Calculated properties

## SiGe3S6Se2 (space group P1)
DFT (LDA) results
conduction-band effective mass: 0.73 m0

## Al5N2P3 (space group Imm2)
BEEF-vdW results
remark: doubtful: the gap is so narrow that the bands may be inverted
conduction-band effective mass: 0.23 m0

## Al3CuAs2S2 (space group P-4m2)
DFT (PBEsol) results
conduction-band effective mass: 0.19 m0

## YSAt (space group P2_1/m)
HLE16 results
remark: doubtful
conduction-band effective mass: 1.69 m0

## Al2BiLaO6 (space group Imm2)
DFT (r2SCAN) results
conduction-band effective mass: 0.39 m0

## MgB2SiO6 (space group R-3)
DFT (PBEsol) results
conduction-band effective mass: 1.30 m0

## HfZnAg2Te4 (space group I-4)
DFT (r2SCAN) results
conduction-band effective mass: 0.48 m0

## BaSb2O6 (space group Pbam)
DFT (r2SCAN) results
conduction-band effective mass: 0.29 m0

## Na3TeO3F3 (space group R3)
DFT (PBEsol) results
conduction-band effective mass: 0.67 m0

## Rb2NaInBr4 (space group P2/m)
DFT (LDA) results
conduction-band effective mass: 0.58 m0

## Li4OCl2 (space group I4/mmm)
r2SCAN-L results
conduction-band effective mass: 0.58 m0

## Zn4Cd3Se7 (space group R3m)
DFT (r2SCAN) results
conduction-band effective mass: 0.11 m0

## H2InBr5 (space group P1)
r2SCAN+D3(BJ) results
conduction-band effective mass: 0.69 m0

## Hg2MgTeSSe (space group P2_1)
DFT (r2SCAN) results
conduction-band effective mass: 0.09 m0

## MgCd4Te5 (space group I-4m2)
DFT (LDA) results
conduction-band effective mass: 0.08 m0

## Bi2Ag3Rb2Fr (space group R-3m)
DFT (PBEsol) results
conduction-band effective mass: 0.24 m0

## SnAlSrH (space group P3m1)
DFT (r2SCAN) results
conduction-band effective mass: 0.28 m0

## Ag2ZrCl6 (space group R-3)
DFT (PBEsol) results
remark: doubtful
conduction-band effective mass: 1.42 m0

## SnPb2SSe2 (space group Imm2)
HISS results
conduction-band effective mass: 0.14 m0

## AlInO3 (space group R3m)
WC results
conduction-band effective mass: 0.26 m0

## Ag2TlInI4 (space group P2/m)
GAM results
remark: doubtful
conduction-band effective mass: 0.41 m0

## AlLaS2 (space group Pmn2_1)
DFT (PBEsol) results
remark: doubtful
conduction-band effective mass: 0.95 m0

## PtS2O8 (space group C2/m)
optB88-vdW results
conduction-band effective mass: 2.31 m0

## In4Te2SeS (space group R3m)
N12 results
conduction-band effective mass: 0.09 m0